Simulation summary

Mg₄TiIn₅ (No. 123) | r2SCAN | Curie Weiss temperature: -92 K
SrBiFeO₄ (No. 11) | r2SCAN+U | Curie Weiss temperature: -27 K
GaVO₃ (No. 11) | r2SCAN | Curie Weiss temperature: -241 K
Mn₂AtBr₃ (No. 164) | r2SCAN+U+rVV10 | Curie Weiss temperature: 4.1 K
Ba₂MgFe₂B₂P₄O₁₈ (No. 1) | r2SCAN+U | Curie Weiss temperature: -4.0 K
FeI2 (C2/m) | r2SCAN+U+rVV10 | Curie Weiss temperature: -0.74 K [measured: FeI2 (P-3m1): Curie-Weiss temperature = -23 K]
orthorhombic Cu₄O(AsO₄)₂ | r2SCAN+U | Curie Weiss temperature: -60 K
MnHfBr₆ (No. 163) | r2SCAN+U+rVV10 | Curie Weiss temperature: -3.0 K
C₁₀H₂₂CoN₄O₁₆P₄ (No. 2) | r2SCAN+U+rVV10 | Curie Weiss temperature: -0.19 K
cesium tetrachloromanganate(II) (Cs₂MnCl₄) (No. 11) | r2SCAN+U+rVV10 | Curie Weiss temperature: -1.6 K [measured: Cs2MnCl4 (β (high-temperature, Cs2CoCl4 type), Pnma): Curie-Weiss temperature = -25 K (uncertainty 30 K, from high-temperature susceptibility)]
MnOs2O8 (P-1) | r2SCAN | Curie Weiss temperature: -226 K
ZnMnSiO₄ (No. 63) | r2SCAN+U | Curie Weiss temperature: -88 K